amorphous Si0.3Hf0.7O2/molybdenum ditelluride monolayer gate stack by r2SCAN with hybrid band edges (remark: a learned potential made the glass; this method failed its lab check) -> conduction band offset (Si0.3Hf0.7O2 relative to MoTe2) 1.743 eV, valence band offset (hole barrier) 3.784 eV
amorphous Nd0.6Sc0.4O1.29N0.14/tungsten diselenide monolayer gate stack by r2SCAN with hybrid band edges (remark: a learned potential made the glass; this method failed its lab check; 4f levels left out) -> conduction band offset (Nd0.6Sc0.4O1.29N0.14 relative to WSe2) 2.595 eV, valence band offset (hole barrier) -0.166 eV